Task: estimate the PBEsol ΔSCF on r2SCAN+rVV10 geometries result for an N atom (in a molecule with no bond to the surface; bonded to 2 C and Si; one of 2 alike) of intact adsorbed SiH2(NEt2)2 on amorphous SiO2 with 4.1 Si-CH3 per nm² (coverage 0.69 per nm²) (remark: not checked against measurements; one small patch, and a learned potential made the glass).
Answer: core-level N 1s binding-energy shift (relative to N bonded to 2 C and Si in gaseous SiH2(NEt2)2) -0.97 eV